Calculated properties

Q: What does r²SCAN+rVV10 give for sphalerite-type GaN with Be and Ge occupying 4.17% and 4.17% of the cation sublattice, respectively (zero stress, one Ga44Be2Ge2N48 special quasirandom structure (SQS)) (remark: not checked against measurements)?
A: The energy referenced to the wurtzite polymorph is 18.8 meV per formula unit.

Q: What does DFT (r2SCAN) give for layered hexagonal (held flat) Al0.67Sc0.33N with C on 2.08% of the anion sites and O on 2.08% of the anion sites (zero stress, one Al32Sc16CN46O special quasirandom structure (SQS)) (remark: not checked against measurements)?
A: The energy referenced to the wurtzite polymorph is 90.8 meV per formula unit.

Q: What does DFT-LDA give for zinc-blende-phase Al0.75Sc0.25N alloyed with As on 2.08% of the anion sublattice (zero stress, one Al36Sc12N47As special quasirandom structure (SQS)) (remark: not checked against measurements)?
A: The energy referenced to the wurtzite polymorph is 98.6 meV per formula unit.

Task: estimate the HSE06 on r²SCAN+rVV10 geometries result for zinc blende ZnO with Mn on 4.17% of the cation sites (stress-free, one quasi-random Zn46Mn2O48 cell) (remark: not checked against measurements).
Answer: energy referenced to the wurtzite polymorph 22.7 meV per formula unit

Q: What does HSE06 on r²SCAN+rVV10 geometries give for rs-ZnO with 8.33 cation% Na and 8.33 cation% Sc (zero stress, one Zn40Na4Sc4O48 special quasirandom structure (SQS)) (remark: the same calculation in r2SCAN+rVV10 missed its lab check)?
A: The energy referenced to the wurtzite polymorph is 131.4 meV per formula unit.

Task: estimate the DFT (PBEsol) result for rs-ZnO with 4.17 cation% Na and 4.17 cation% Ga (zero stress, one Zn44Na2Ga2O48 special quasirandom structure (SQS)) (remark: the same calculation in r2SCAN+rVV10 missed its lab check).
Answer: energy referenced to the wurtzite polymorph 191.5 meV per formula unit

Q: What does DFT-LDA give for layered hexagonal AlN alloyed with B and Gd (8.33% and 8.33% of the cation sublattice, respectively), flat layers imposed (zero stress, one Al40B4Gd4N48 special quasirandom structure (SQS)) (remark: not checked against measurements)?
A: The energy referenced to the wurtzite polymorph is 251.2 meV per formula unit.

Task: estimate the DFT (PBEsol) result for layered hexagonal BeO doped with 4.17 cat% Zn, held flat (zero stress, one Be46Zn2O48 special quasirandom structure (SQS)) (remark: not checked against measurements).
Answer: energy referenced to the wurtzite polymorph 290.5 meV per formula unit

Task: estimate the DFT (r2SCAN) result for rock salt AlN with In on 12.5% of the cation sites and Y on 12.5% of the cation sites (stress-free, one quasi-random Al36In6Y6N48 cell) (remark: the same calculation in r2SCAN+rVV10 missed its lab check).
Answer: energy referenced to the wurtzite polymorph 446.2 meV per formula unit

Q: What does HSE06 on r²SCAN+rVV10 geometries give for zinc-blende-phase ZnO alloyed with Se on 8.33% of the anion sublattice (Zn48O44Se4 supercell, zero stress) (remark: not checked against measurements)?
A: The energy referenced to the wurtzite polymorph is 25.9 meV per formula unit.

Task: estimate the DFT (PBEsol) result for layered hexagonal (held flat) AlN with Mg on 12.5% of the cation sites and Zr on 12.5% of the cation sites, with the dopants filling adjacent basal planes in turn (Al36Mg6Zr6N48 supercell, zero stress) (remark: not checked against measurements).
Answer: energy referenced to the wurtzite polymorph 134.1 meV per formula unit

Task: estimate the HSE06 on r²SCAN+rVV10 geometries result for rs-ZnO with 8.33 cation% Na and 8.33 cation% In (zero stress, one Zn40Na4In4O48 special quasirandom structure (SQS)) (remark: the same calculation in r2SCAN+rVV10 missed its lab check).
Answer: energy referenced to the wurtzite polymorph 155.7 meV per formula unit